Calculations on Ni incorporated on the Co sublattice (Ni_Co) in HoCoIn5 (P4/mmm, No. 123) (1 in 4) with TASK (remark: doubtful) yield a D(E) averaged from about 0.4 eV below to about 0.4 eV above EF of 0.496 states/eV per atom.

Calculations on Ag incorporated on the Ti sublattice (Ag_Ti) in HfGa2-type TiAl2 (1 in 8) with optB88-vdW yield a D(E) averaged from about 0.4 eV below to about 0.4 eV above EF of 0.451 states/eV per atom.

With PBEsol, we obtain for Ni incorporated on the Co sublattice (Ni_Co) in CoAuSn6 (R-3, No. 148) (1 in 4) a D(E) averaged from about 0.4 eV below to about 0.4 eV above EF of 0.473 states/eV per atom.

With TPSS, we obtain for Cr2AlB2 (Cmmm, No. 65) a D(E) averaged from about 0.4 eV below to about 0.4 eV above EF of 0.576 states/eV per atom.

Calculations on Cr substituting for Mn in LaMn2GeSi (I4mm) (1 in 10) with r2SCAN+rVV10 yield a D(E) averaged from about 0.4 eV below to about 0.4 eV above EF of 0.526 states/eV per atom, a spin polarization near EF of -37.46 %, a M_tot per cell of 38.98 Bohr magnetons and a largest local magnetic moment (spin contribution) of 3.937 Bohr magnetons.

With BLYP, we obtain for Fe5Sn7 (I4mm) a D(E) averaged from about 0.4 eV below to about 0.4 eV above EF of 0.802 states/eV per atom, a spin polarization near EF of -29.10 % and a largest local magnetic moment (spin contribution) of 2.068 Bohr magnetons.

Calculations on Mg10Zn3Ga3 (P-62m, No. 189) with HSE06 yield a D(E) averaged from about 0.4 eV below to about 0.4 eV above EF of 0.308 states/eV per atom.

Calculations on neutral Fe on the Ir site (Fe_Ir) (site 3 of 7) in Fe3Ir13 (Amm2, No. 38) (32-atom cell) with PBEsol yield a D(E) averaged from about 0.4 eV below to about 0.4 eV above EF of 1.087 states/eV per atom, a spin polarization near EF of 1.88 %, a M_tot per cell of 15.39 Bohr magnetons and a largest local magnetic moment (spin contribution) of 2.462 Bohr magnetons.

With HSE06, we obtain for a neutral Zn vacancy defect (Vac_Zn) (4-fold site) in Sr2Pd4Zn3Al (P-4m2, No. 115) (30-atom cell) a D(E) averaged from about 0.4 eV below to about 0.4 eV above EF of 0.297 states/eV per atom.

Calculations on MgLa3In12 (P4/mmm, No. 123) with r2SCAN+D3(BJ)-ATM yield a D(E) averaged from about 0.4 eV below to about 0.4 eV above EF of 0.406 states/eV per atom.

Calculations on Si substituting for Ga in LaRh2GaGe (I4mm) (1 in 5) with r2SCAN yield a D(E) averaged from about 0.4 eV below to about 0.4 eV above EF of 0.470 states/eV per atom.

Calculations on Sc6AgTe2 (P-62m, No. 189) with r2SCAN yield a D(E) averaged from about 0.4 eV below to about 0.4 eV above EF of 0.987 states/eV per atom.

Calculations on Ta incorporated on the Al sublattice (Ta_Al) (site 2 of 3) in FeAl6 (Cmcm, No. 63) (1 in 24) with PBEsol yield a D(E) averaged from about 0.4 eV below to about 0.4 eV above EF of 0.364 states/eV per atom.

With OFR2, we obtain for Hg incorporated on the In sublattice (Hg_In) in Nb3In (Pm-3n, No. 223) (1 in 8) a D(E) averaged from about 0.4 eV below to about 0.4 eV above EF of 1.282 states/eV per atom.

With r2SCAN, we obtain for Ca3Sn (P6_3/mmc, No. 194) a D(E) averaged from about 0.4 eV below to about 0.4 eV above EF of 0.379 states/eV per atom.

With r2SCAN, we obtain for Hg incorporated on the Al sublattice (Hg_Al) in TiNbMoAl (P4mm, No. 99) (1 in 8) a D(E) averaged from about 0.4 eV below to about 0.4 eV above EF of 0.555 states/eV per atom.

With r2SCAN, we obtain for a neutral Ni vacancy defect (Vac_Ni) in WRu2Ni (P4/mmm, No. 123) (32-atom cell) a D(E) averaged from about 0.4 eV below to about 0.4 eV above EF of 0.714 states/eV per atom.

With HSE06, we obtain for WPt6Au (P4/mmm) a D(E) averaged from about 0.4 eV below to about 0.4 eV above EF of 0.495 states/eV per atom.

With HSE06, we obtain for NbRh (P4/mmm) a D(E) averaged from about 0.4 eV below to about 0.4 eV above EF of 0.682 states/eV per atom.

With HSE06, we obtain for Al incorporated on the Mg sublattice (Al_Mg) (site 2 of 4) in Ca3Mg7Ag4 (C2/m, No. 12) (1 in 21) a D(E) averaged from about 0.4 eV below to about 0.4 eV above EF of 0.445 states/eV per atom.

Calculations on WReTe4 (P-1, No. 2) with rev-vdW-DF2 yield a D(E) averaged from about 0.4 eV below to about 0.4 eV above EF of 0.357 states/eV per atom.

With r2SCAN, we obtain for a neutral Ta-on-Al antisite in TiTa5Al2C4 (P-3m1) (48-atom cell) a D(E) averaged from about 0.4 eV below to about 0.4 eV above EF of 0.273 states/eV per atom.

With PBEsol, we obtain for a neutral La vacancy defect (Vac_La) in LaCo2BP (I4mm, No. 107) (25-atom cell) a D(E) averaged from about 0.4 eV below to about 0.4 eV above EF of 0.596 states/eV per atom.

With SG4, we obtain for In incorporated on the Ga sublattice (In_Ga) (4-fold site) in Ba2CuGa3Ge4 (C222, No. 21) (1 in 9) a D(E) averaged from about 0.4 eV below to about 0.4 eV above EF of 0.320 states/eV per atom.

With PBEsol, we obtain for Sn3InGe11C3 (P1, No. 1) (far pair) a D(E) averaged from about 0.4 eV below to about 0.4 eV above EF of 0.144 states/eV per atom.

With r2SCAN-L, we obtain for Ti5Se4 (I4/m, No. 87) a D(E) averaged from about 0.4 eV below to about 0.4 eV above EF of 0.796 states/eV per atom.

With HSE06, we obtain for Mo incorporated on the W sublattice (Mo_W) in Ti2WC2 (R3m, No. 160) (25% Mo) a D(E) averaged from about 0.4 eV below to about 0.4 eV above EF of 0.185 states/eV per atom.

Calculations on a neutral Cu vacancy defect (Vac_Cu) in MgPtCu4 (F-43m, No. 216) (24-atom cell) with PBEsol yield a D(E) averaged from about 0.4 eV below to about 0.4 eV above EF of 0.360 states/eV per atom.

With r2SCAN+SOC, we obtain for TiPtCu4 (F-43m, No. 216) a D(E) averaged from about 0.4 eV below to about 0.4 eV above EF of 0.464 states/eV per atom.

With LDA, we obtain for W incorporated on the Sc sublattice (W_Sc) in ScS (P6_3/mmc, No. 194) (1 in 18) a D(E) averaged from about 0.4 eV below to about 0.4 eV above EF of 0.600 states/eV per atom.

With PBEsol, we obtain for a neutral Ti vacancy defect (Va_Ti) (site 2 of 2) in HfTi2VSi8 (P1, No. 1) (36-atom cell) a D(E) averaged from about 0.4 eV below to about 0.4 eV above EF of 0.350 states/eV per atom.

With PBEsol, we obtain for Sb incorporated on the Ge sublattice (Sb_Ge) in Hf3GeN2 (P6_3/mmc, No. 194) (25% Sb) a D(E) averaged from about 0.4 eV below to about 0.4 eV above EF of 0.344 states/eV per atom.